DFT results

formula & symmetry & system & method & remark & result \\
\hline
Gd2AlGe2 & C2/c & (100) surface, ending in Gd over Ge & r2SCAN & - & work function φ 3.35 eV \\
tetragonal BaLa5Te8 & I-4, #82 & (110) surface plane, terminated by a half layer of Ba over Te & r2SCAN+rVV10 & - & average surface formation energy 0.69 J/m²; half the trace of the mean surface stress tensor (tensile positive) 0.3 N/m \\
InP & - & interstitial C, in the growth environment that most promotes this defect & r2SCAN+rVV10 with HSE06 band edges & - & defect formation energy at the valence band maximum (q = -2) 7.91 eV \\
MgHgZn2S4 & I-42m & N on S's site & HSE06 & - & (3+/+) charge transition level above the VBM 0.36 eV; (3+/+) charge transition level below the CBM 2.32 eV; (+/-) charge transition level above the VBM 0.72 eV; (+/-) charge transition level below the CBM 1.96 eV \\
ceria (CeO2) & Fm-3m & O vacancy & HSE06 & a lower state of v_O(+1) may be missing & (2+/+) charge transition level above the VBM 2.85 eV; (2+/+) charge transition level below the CBM 0.67 eV \\
monoclinic BaCuSi2P3 & P21/m, #11 & N substituting for P, Wyckoff 4f, x = 0.38, y = 0.55, z = 0.25, most favourable chemical potentials for this defect & r2SCAN with HSE06 band edges & - & ΔHf (EF = E_VBM + Eg/2) 1.93 eV \\
monoclinic Sr2P6O17 & P21, #4 & - & r2SCAN & - & energy above the hull (EAH) 0.0 meV/atom; E_coh 5.46 eV per atom; ρ 3.16 g/cm³ \\
orthorhombic LiTbO2 & Pnma, #62 & (011) surface plane, terminated by O over Li, from the bulk band edges & r2SCAN & 4f levels left out & VBM depth below vacuum 5.74 eV \\